How well do first-principles methods describe Fe2P (Pnma)?

### Density
| source | value | notes |
|---|---|---|
| lab | 6.86 g/cm³ | allabogdanite |
| PBEsol | 7.558 g/cm³ | calculated |